DFT results

* Cr3Pd2 (I4/mmm): MACE-MPA-0 (machine-learned potential) (remark: doubtful: it relaxed to a cell whose proportions differ from the given one's by over 8%) c44 63.82 GPa, ν_H 0.345, polycrystalline longitudinal sound velocity 4.743 km s⁻¹, polycrystalline shear wave velocity 2.304 km s⁻¹, Debye temperature from elastic constants 322.0 K
* tetragonal La2Si2O7 (P4_32_12, No. 96): PBEsol modulus of rigidity (Hill average) 33.54 GPa, polycrystalline Young's modulus (Hill) 92.21 GPa, c11 212.0 GPa, c12 110.6 GPa, c13 60.98 GPa, c33 219.7 GPa
* rhombohedral LiSnBr3 (11-20) (R3c, No. 161), t_film = 3.6 Å: PBEsol conduction band minimum below the vacuum level 3.02 eV
* rhombohedral Zr3TaSe8 (R-3m, No. 166), 2D sheet, number of layers: 1: r²SCAN+rVV10 work function Φ 5.09 eV
* tetragonal NbSi4C5 (I-4m2, No. 119), Vac(Si) (q = 0) center (site 2 of 2), 50 atoms/cell: r2SCAN electronic DOS in a window of about ±0.4 eV centered on the Fermi energy 0.222 states/eV per atom
* orthorhombic Ag2GeSbS4 (Pmn2_1, No. 31), As(S) center (site 2 of 3), 1 of 16 replaced: r2SCAN (remark: doubtful: the cells may differ in a second way, such as a distortion that only some of them made, so their differences needn't come from the stated change) electronic DOS in a window of about ±0.4 eV centered on the Fermi energy 0.140 states/eV per atom
* tetragonal CrMn2Co (1 1 0) (P4/mmm, No. 123), t_film = 6.0 Å: r2SCAN (remark: doubtful) work function Φ 4.70 eV
* tetragonal ZrPd4Zn5 (P4/mmm, No. 123): MACE-MPA-0 (machine-learned potential) (remark: doubtful: the cell is unstable against strain in DFT) compression modulus 113 GPa